near-interface Si dangling bond with three Si back-bonds at HfO2/Si(001), 0.7 Å into the Si from interface 2, the lower (001) face of Si against HfO2, total charge 0, reaction: Si• + H2O → Si-OH + H by RPBE + transition-state theory with a kT/h prefactor (remark: one path at one site in one model; the bonds that change differ from those named; the released atom ends up bonded, not free; only one step of a longer route, starting from an intermediate; not checked against measurements) → log10 of the zero-point-corrected reverse rate per second (at 125 °C) -5.9, log10 of the zero-point-corrected reverse rate per second (at 400 °C) 2.0
alpha-Al2O3 (R-3c), Te-for-O substitution (Te_O), net magnetization 1 μB (q = +3), 0 μB (q = +2), metastable geometry for q = +2 by r²SCAN (remark: one charge is never the lowest (negative U); such barriers missed their lab check, and real ones can be far lower) → Marcus capture barrier (electron capture at charge +3) 1.41 eV, classical capture barrier from the configuration-coordinate curves (hole capture at charge +2) 0.38 eV, Marcus capture barrier (hole capture at charge +2) 0.31 eV
ZnTe (F-43m) with N on 1.56% of the Te sites (2.8×10²⁰ cm⁻³), periodic array of neutral dopants, at the undoped r2SCAN+rVV10 lattice, no spin-orbit coupling by r²SCAN (remark: the same calculation in HSE06 missed its lab check) → calculated change in the band gap on doping (between the host-like band edges) -0.322 eV
otherwise hydrogen-terminated Ge(001) 2x1 surface, reaction Si2H6(g) → SiH3* + SiH3* (dissociative adsorption; SiH3 goes to the Ge atom and SiH3 to the B atom) at the two atoms of one dimer (bare Ge and bare B), surface supercell of 2.56 nm² by rev-vdW-DF2//r²SCAN+rVV10 (remark: not checked against measurements; its electronic state is in doubt) → reaction energy (from the separated reactants to the product) -1.78 eV
quartz (SiO2) (P3221), Tc-for-Si substitution (Tc_Si), total spin moment of 3 μB in the 0 charge state and 4 μB in the -1 charge state by HISS (remark: such barriers missed their lab check, and real ones can be far lower) → Marcus capture barrier (electron capture at charge 0) 0.49 eV, Marcus capture barrier (hole capture at charge -1) 2.05 eV
ZrSiO4 (I41/amd), interstitial Ni by DD-RSH-CAM → distance from the Ni atom to its nearest neighbour, O (charge +3) 1.80 Å, distance from the Ni atom to its nearest neighbour, O (charge +2) 1.92 Å, distance from the Ni atom to its nearest neighbour, O (charge +1) 1.91 Å, distance from the Ni atom to its nearest neighbour, O (charge -1) 1.97 Å, distance from the Ni atom to its nearest neighbour, O (charge -2) 1.96 Å
Cl-doped amorphous Ga-Zn-O (one Cl_O, Ga:Zn = 2:1), O site, d(Ga–O) = 1.87, 1.90, 1.94 Å in the defect-free cell by DD-PBE0 (remark: a learned potential made the glass; not checked against measurements; one site in one model) → Fermi level, counted upwards from the conduction band minimum, at which the ion takes two electrons and parts into a neutral O vacancy and a distant ion (charge +1) -0.63 eV
Cl-covered Si(100)-p(2×1) with all dimers doubly occupied (one Cl per dimer Si), N atom (in C4H11N; bonded to 2 H and C, and to Si of the surface; donating 2 H bonds to Cl) of reacted tBuNH2 (bonded to the surface, from which Cl came loose), adsorbate coverage of 0.85 per nm² by r²SCAN ΔSCF on r²SCAN+rVV10 geometries (remark: not checked against measurements; other products may be lower) → core-level N 1s binding-energy shift (relative to N bonded to 2 H and C in gaseous tBuNH2) 1.45 eV, initial-state part of the N 1s shift (relative to N bonded to 2 H and C in gaseous tBuNH2) 4.04 eV, final-state (screening) part of the N 1s shift (relative to N bonded to 2 H and C in gaseous tBuNH2) -2.59 eV
amorphous In-Ga-Zn oxide (In:Ga:Zn = 3:1:1), In atom (bonded to 5 O; to 6 O without the defect; 3.86 Å from the defect) at an O vacancy holding one H (charge -1; as H on metal; the missing O was bonded to 4 In; nearest metals In at 2.1 Å, In at 2.1 Å, In at 2.5 Å, In at 2.6 Å and In at 2.8 Å) by r²SCAN (remark: such values missed their lab check, which had only other elements; a learned potential made the glass; it may ionize in a larger cell; metals trap two of the electrons, and in HSE06 such forms are almost never as stable as charge +1; the sign means little, as η is near 1) → quadrupole coupling C_Q of ¹¹⁵In -191 MHz, field-gradient asymmetry η 0.98
bare 4H-SiC(11-20), recoil ejection of C from the surface, C atom 1.56 Å below the topmost atom, with 4 C-Si bonds to the surface, recoil along the outward surface normal, 1.07 nm² cell, 0 K by r²SCAN molecular dynamics (remark: not checked against measurements; it probably has to squeeze past another atom; a weaker kick sends it skimming sideways, and might free it in the end; from the kinematics of one elastic head-on hit from behind, so not a sputtering threshold) → minimum He ion energy to give the threshold recoil 23.1 eV, minimum Ne ion energy to give the threshold recoil 18.5 eV, minimum Ar ion energy to give the threshold recoil 24.3 eV, minimum Kr ion energy to give the threshold recoil 39.5 eV, minimum Xe ion energy to give the threshold recoil 56.3 eV, minimum electron energy to give the threshold recoil 87.3 keV
single Mn adatom at a close-packed step of Au(100) by transition-state theory on RPBE with r²SCAN+rVV10's prefactor (remark: the same calculation in r2SCAN+rVV10 missed its lab check on barriers) → rate per path of hopping along the step's foot (25 °C) 75000 s⁻¹, rate per path of hopping along the step's foot (100 °C) 2.7e+06 s⁻¹, rate per path of hopping along the step's foot (250 °C) 1.6e+08 s⁻¹, rate per path of hopping along the step's foot (400 °C) 1.6e+09 s⁻¹
the aqueous reaction H2O2 + SiF(OH)(GeH3)2 → H2O + SiF(OH)(GeH3)(OGeH3), undissociated molecules at 1 mol/L in pure water, no explicit solvent by LC-ωPBE-D3(BJ)/SMD//B3LYP-D4 (remark: checked against only a few measurements) → Gibbs energy of reaction at 25 °C -468.8 kJ/mol
the aqueous oxidation of the Ge-Si bond of GeH3-SiH3 (a cluster model of SiGe) by H2O2 with HF, 3 further explicit waters, etchant at 1 mol/L, its parts already together, multistep oxidation by ωB97M-V/C-PCM//B3LYP-D4 (remark: this method missed its lab check; no saddle was found, so a constrained structure stands in for it; in ωB97M-V/SMD it lies below a neighboring minimum, so is no barrier from that side) → Gibbs energy of the first transition state relative to the separated reactants (Si-O forms, 25 °C) 119.0 kJ/mol
gas-phase protolysis Ru(Me-amd)2(CO)2 + (CH3)2NNH2 → Ru(CH3N(CH3)NH)(Me-amd)(CO)2 + HMe-amd, HMe-amd: N,N'-dimethylacetamidine, Me-amd: N,N'-dimethylacetamidinate by ωB97X-D3(BJ) → reaction entropy at 298 K and 1 bar 1.0 J/(mol K), zero-point contribution to the reaction enthalpy 3.5 kJ/mol
gas-phase dissociative electron attachment e⁻ + Zr(tBu)(OMe)3 → Zr(tBu)(OMe)2⁻ + OCH3 by ωB97M-V//ωB97X-D3(BJ) (remark: not checked against measurements) → thermochemical threshold energy at 0 K 4.80 eV
amorphous In-Ga oxide (In:Ga = 1:2), Ga atom (bonded to 4 O at 1.82 to 1.88 Å) (the lower in coupling of 2 such), defect-free, quenched sample 8 by r²SCAN (remark: such values missed their lab check; a learned potential made the glass) → quadrupole coupling C_Q of ⁷¹Ga 12.5 MHz, field-gradient asymmetry η 0.40
H-terminated Si0.5Ge0.5(100)-(2×1) with one H per dimer atom, etch step (*Ge)(*GeH)(*Si)SiH → the surface without it + SiH2(g) (SiH2 leaving, with its neighbour's H), at the Si that starts bonded to H at 1.49, Si at 2.36, Ge at 2.40 and Ge at 2.45 Å, whose 2.40 Å bond breaks, whose 2.36 Å bond breaks, whose 2.45 Å bond breaks, 1.22 nm² cell by r²SCAN+rVV10 (remark: this method missed its lab check on barriers; for the first to leave a perfect terrace; one random arrangement of the alloy; other bonds change too; the products lie above the transition state; the saddle covers only part of the step) → overall barrier (largest rise from any state to a later one, desorption included) 5.78 eV
ZrO2:Ga (Pca2₁, 6.25% cation-site substitution, 1.56% of O sites vacant for charge balance), on a (001) polar-phase template at -3% epitaxial strain, in its own energetically favored orientation, one Zr30Ga2O63 quasirandom configuration by HSE06 on r²SCAN+rVV10 geometries (remark: not checked against measurements) → energy relative to the polar Pca21 film -54.4 meV per formula unit
H at an interstitial site in amorphous In-Ga oxide (In:Ga = 2:1 at. ratio), model 1 (180 atoms/cell) by r²SCAN + transition-state theory (remark: a learned potential made the glass; the activation energy is too high, to judge by measurements) → log10 of the diffusivity's Arrhenius prefactor in cm²/s (charge +1, 100 to 400 °C) -1.6
non-defective N atom near the Si4O5N2/Si(001) interface, 0.1 Å into the amorphous Si4O5N2 from interface 2, total charge +1, reaction: H in a bond of the channel → H on the interface's N by HSE06 + transition-state theory with a kT/h prefactor (remark: one path at one site in one model; not checked against measurements) → log10 of the zero-point-corrected reverse rate per second (at 125 °C) -9.8, log10 of the zero-point-corrected reverse rate per second (at 400 °C) -0.3
H interstitial near the interfaces of a HfO2/SiO2/Si(110) gate stack, 1.8 Å into the amorphous SiO2 from interface 1, the upper (110) face of Si against SiO2, bonded to 1 O at charge +1, bonded to 1 Hf + 1 Si at charge -1, Fermi level at the VBM of Si, against H2 molecules by HSE06 (remark: one site in one model; the H stays a proton, with its electrons on the stack's own atoms; not checked against measurements) → formation energy (charge 0) 1.50 eV
the reaction Mo(NH3)I3* → Mo(NH2)I3* + H* on Mo/N-terminated β-Mo2N(001) by rev-vdW-DF2 (remark: this method missed its lab check; close to its periodic image, so may depend on the cell's size; only an estimate, as no saddle converged) → activation barrier from the adsorbed reactant 0.53 eV
bare iridium (111) substrate, band of the Si-Cl stretch of Cl bonded to Ir and Si (mixed with the symmetric Ir-Si stretch of SiH bonded to Cl and two Ir; the higher in wavenumber of 2 such; one mode per cell) at the reacting site before the step SiH2Cl* → SiH2* + Cl* (earlier: SiH2Cl2 dissociates at its bond to Cl), simulation cell of 1.0 nm² by PBEsol (remark: not checked against measurements; one H had left the Si atom beforehand, which the equation doesn't show) → infrared intensity (per cell, field normal to the surface) 11 km/mol
Ge(100) slab with S surface coverage of 3.1 atoms per square nanometre, built from the bare p(2×2) surface with buckled dimers, reaction 1/2 S2(g) → S(surface), cell area 1.28 nm² by RPBE//r²SCAN+rVV10 (remark: r2SCAN+rVV10 missed its lab check on metals; a rebuilt layer, which a real surface needn't reach) → mean reaction energy (from zero up to this coverage) -1.32 eV, mean reaction energy (from 1.6 per nm² up to this coverage) -1.18 eV
Si–Si bond scission by OH⁻ in water for the silicon model cluster SiF3–SiH2OH, extra explicit waters: 3, etchant: 1 M, mechanism: associative by r²SCAN-D4/SMD//B3LYP-D4 (remark: this method missed its lab check) → Gibbs energy of the reactant complex relative to the separated reactants (25 °C) -29.3 kJ/mol, Gibbs energy of the first transition state relative to the separated reactants (Si-O forms and H transfer, 25 °C) -17.1 kJ/mol, Gibbs energy of the first intermediate relative to the separated reactants (adduct, 25 °C) -78.7 kJ/mol, Gibbs energy of the second transition state relative to the separated reactants (Si-O forms, Si-Si breaks and H transfer, 25 °C) 22.2 kJ/mol, Gibbs energy of the second intermediate relative to the separated reactants (with the bond broken and a new group on the center, 25 °C) -18.6 kJ/mol, Gibbs energy of the third transition state relative to the separated reactants (3 H transfers, 25 °C) -15.2 kJ/mol
fluorinated monoclinic HfO2(-111), with 18.3 F per nm², C atom (bonded to N and 3 C; one of 2 alike) of intact adsorbed SiH2(NHtBu)2, coverage 0.76 per nm² by PBEsol ΔSCF on r²SCAN+rVV10 geometries (remark: not checked against measurements; the surface is metastable, as it has a lower form; a bond of the surface opens) → core-level C 1s binding-energy shift (relative to C bonded to N and 3 C in gaseous SiH2(NHtBu)2) -0.01 eV
product complex of the vapor-phase ligand redistribution SiBr2(CH3)2 + Al(CH3)3 → SiBr(CH3)3 + Al(CH3)2Br, singlet state by r²SCAN-D4//ωB97X-D3(BJ) (remark: not checked against measurements) → enthalpy at 298 K relative to the separated reactants -126.5 kJ/mol
vitreous Hf2Si2O5N2, reaction Si-N + H2 → Si-H + H-N of one molecule with one Si-N bond, at one 1.78 Å Si–N bond selected for a low-energy product, attacked Si coordinated by 3 O and 1 N, leaving N by 3 Si at 116° and 120° to that bond by transition-state theory on r²SCAN+rVV10 (remark: not checked against measurements; a learned potential made the glass; no tunnelling or back reaction) → log10 of the prefactor in s⁻¹ (including the zero-point term, 25 °C) 12.9, log10 of the prefactor in s⁻¹ (including the zero-point term, 400 °C) 12.5, log10 of the prefactor in s⁻¹ (including the zero-point term, 900 °C) 12.3
O-vacancy defect near the SiO2/Si(001) interface, structure 3, 0.9 Å into the Si from interface 1, total charge 0, reaction: among the atoms of Si-Si + NH3, a step that breaks N-H and forms Si-H by RPBE + transition-state theory with a kT/h prefactor (remark: one path at one site in one model; a more direct path may be much lower; not checked against measurements) → log10 of the zero-point-corrected forward rate per second (at 125 °C) 7.0, log10 of the zero-point-corrected forward rate per second (at 400 °C) 9.7, log10 of the zero-point-corrected reverse rate per second (at 125 °C) 4.7, log10 of the zero-point-corrected reverse rate per second (at 400 °C) 8.3
SiH3SiHSiH3 on Si-terminated NbSi2(10-12) with 16.3 F atoms per nm² preadsorbed, A = 1.53 nm² by RPBE//rev-vdW-DF2 (remark: the same calculation in rev-vdW-DF2 missed its lab check on clean surfaces; the surface itself rearranges; the layer rearranges into a lower form than its reference; the layer has a lower arrangement that the search missed; may include a further rebuilding of the surface) → formation energy (against SiH4(g) and H2(g)) 0.75 eV
clean rutile TiO2(110) surface, surface O atom (bonded to H and 2 Ti; level with the adsorbate-free surface's top heavy atom) beside the adsorbed product of the step H2O → OH* + H* (H2O dissociates at a bond to H), adsorbate coverage of 0.87 per nm² by r²SCAN on r²SCAN+rVV10 geometries (remark: the product may have lower forms) → Bader charge of O (ground state) -1.26 e, Bader charge of O (with the core hole, counting its charge) -0.78 e
scission of the Si-N bond of SiF3-NHSiH3 (a Si3N4 model cluster) by OH⁻ in aqueous solution, plus 4 explicit H2O, etchant conc. 1 M, proceeding associatively on a path other than the lowest found by DLPNO-CCSD(T)/CBS//B3LYP-D4 plus ωB97M-V/SMD solvation (remark: this method missed its lab check; ωB97M-V's Si-N barriers are far below those from measured etch rates) → Gibbs energy barrier at 25 °C (largest rise from the reactants or any minimum reached first) 59.3 kJ/mol